DFT results

Mg₄RhAu (space group P4/mmm) was studied in HSE12s, where its calculated band-gap energy equals 0.00 eV.

Within PBEsol, Zn₆S₅Te (space group Cm) is found to have an effective mass of electrons of 0.15 m0.

Within LDA, W₄AlC₂As (space group P6̄m2) (remark: doubtful: it includes the strain energy of another functional's geometry) is found to have an E_form of 0.07 eV atom⁻¹.

Within HSE06+D3(BJ), AsTeBr (space group P6₃mc) is found to have a calculated lowest direct bandgap of 1.426 eV.

SnSi9 (space group I-4) was studied in PET-OMAD-S (machine-learned potential), where its E_form equals 0.04 eV atom⁻¹.

In the lab, unstrained AlN (P63mc) shows a density of 3.3 g/cm³ (ceramic, AlN > 97%). AlN (space group F-43m) (+4.5% uniaxial strain along [001]) was studied in r²SCAN, where its calculated density equals 3.219 g/cm³, its nearest-neighbor distance averaged over all atoms equals 1.902 angstrom, its shortest center-to-vertex distance in the Al coordination polyhedron equals 1.902 angstrom, its longest Al–X distance (X = first-shell neighbor) equals 1.902 angstrom and its average strain perpendicular to the loading direction equals -1.420 %.

Within PBEsol, TlHI₂ (space group I4/mcm) is found to have a one-third of the trace of the high-frequency dielectric tensor of 6.064 and a direction-averaged n(0) of 2.463.

TaWInC (space group P6̄m2) was studied in HSE06 (remark: without LO-TO splitting), where its maximum zone-center phonon frequency (no LO-TO splitting) equals 699 cm^-1.

Cs₃F₂I (space group P3̄m1) was studied in r²SCAN, where its calculated lowest direct bandgap equals 3.780 eV.

ordered WSi₀.₇₅Ge₁.₂₅ (space group Imm2) (at 10 GPa) was studied in HSE06, where its V/N equals 13.7 Å3/atom.

Within PBEsol, CsRbKP (space group F4̄3m) is found to have a lowest optical phonon frequency at Γ (imaginary shown as negative) of 61.95 cm^-1 and a birefringence Δn (ne − no) of 0.000.

Within r2SCAN+D3(BJ), Se₅S₃ (space group P1) (at 8 GPa) (remark: without LO-TO splitting) is found to have a maximum zone-center phonon frequency (no LO-TO splitting) of 422 cm^-1.

Within PET-OMat-S (machine-learned potential), CaPtIn₂ (space group Cmcm) is found to have a V/N of 23.3 Å3/atom.

Within PBEsol, B₇NAs₆ (space group R3) is found to have an elastic stiffness constant C13 of 46.99 GPa, an elastic stiffness constant C33 of 386.3 GPa, an elastic stiffness constant C44 of 129.8 GPa, a Poisson's ratio from the Hill-averaged bulk and shear moduli of 0.153, a speed of sound (longitudinal, polycrystalline) of 8.120 km s⁻¹ and a transverse sound velocity vt of the polycrystalline aggregate of 5.197 km s⁻¹.

Within r²SCAN, Rb₂ZnI₃Cl (space group Immm) is found to have an effective mass of electrons of 0.46 m0.

Within r²SCAN, Na₃TaSe₃S (space group Cm) is found to have a static k value of 6.0.

HfSeH2 (space group Pmn21) was studied in PET-OMAD-S (machine-learned potential), where its bulk elastic modulus equals 107 GPa.

KNa4CuO2Se (space group P4/mmm) (+3% uniaxial strain along [001], other dimensions held) was studied in MACE-MPA-0+D3(BJ) (machine-learned potential), where its total energy per atom referenced to zero strain equals 3.673 meV atom⁻¹ and its stress along the uniaxial loading direction (positive for tension) equals 1.768 GPa.

Within PBEsol, Cs₂Cd₂SSe₂ (space group C2/m) (biaxial ε∥ = +2%, (100) plane) is found to have a V/N of 33.3 Å3/atom.

MoWSi2C4 (space group P3m1) was studied in PET-OMAD-S (machine-learned potential), where its elastic stiffness constant C44 equals 61.88 GPa, its Poisson's ratio from the Hill-averaged bulk and shear moduli equals 0.331, its speed of sound (longitudinal, polycrystalline) equals 7.012 km s⁻¹, its transverse sound velocity vt of the polycrystalline aggregate equals 3.525 km s⁻¹ and its θD from the mean sound velocity equals 522.0 K.

Ra2SrWO6 (space group C2/m) was studied in PET-MAD-S 1.6 (machine-learned potential), where its V/N equals 16.6 Å3/atom.

Within PBEsol, LaAgSi (space group I4̄m2) is found to have a mean density of states in a window of roughly ±0.2 eV centred on EF of 0.748 states/eV per atom, a Drude plasma energy ħω_p averaged over directions of 2.797 eV, an ωp (basal plane) of 3.156 eV, a Drude plasma energy ħω_p along the c axis of 1.885 eV, a direction-averaged resistivity scaling figure of merit (ρ0λ) of 20.30 10⁻¹⁶ Ω m² and an in-plane ρλ product of 15.77 10⁻¹⁶ Ω m².

ordered Mg₀.₄Hg₀.₄Zn₀.₂S (space group R3m) was studied in r2SCAN+rVV10, where its V/N equals 23.1 Å3/atom.

Within HISS+SOC, Na₂AgCl₃ (space group Immm) is found to have a calculated band-gap energy of 4.69 eV.